At the r²SCAN ΔSCF level, the O_i–S_O center in monoclinic HfO2 (P21/c) (charge -2, on the O site with 3 Hf at 2.04 to 2.14 Å, atom: Hf with 6 O at 2.11 to 2.19 Å and 1 S at 2.42 Å, 2.3 Å from the defect) (remark: such values missed their lab check, which had only other elements; the frozen core may make Hf's shifts 10 to 20% too large) shows a Hf 4f core-level binding energy shift from the defect-free crystal of -0.53 eV, an initial-state Hf 4f binding-energy shift with respect to the pristine crystal of -0.34 eV and a ΔE_B(Hf 4f) due to final-state effects (vs. the pristine host) of -0.19 eV.
According to transition-state theory on HSE06-D3(BJ)//r²SCAN+rVV10, the reaction O-H* + Mo(NtBu)2(NMe2)2 → O-Mo(NtBu)2(NMe2)* + HNMe2 (Mo(NtBu)2(NMe2)2 = bis(tert-butylimido)bis(dimethylamido)molybdenum) at a full inhibitor layer of butylphosphonic acid (bound by BuPO3H2 + OH* → PC4H10O3* + H2O; 3.4 per nm²) on amorphous SiO2 with 4.1 OH per 100 Å² of surface (surface cell area 1.45 nm², p = 10 Pa) (remark: not checked against measurements; from a constrained structure, not a true saddle; one patch of a glass that a learned potential made; the final products' energy is unknown; the slab has a lower form; with estimated vibrations) has a log10(r_net / s⁻¹) per site at 150 °C, competing reactions neglected of -60.6, a log10(r_net / s⁻¹) per site at 250 °C, competing reactions neglected of -50.6 and a log10(r_net / s⁻¹) per site at 350 °C, competing reactions neglected of -43.8.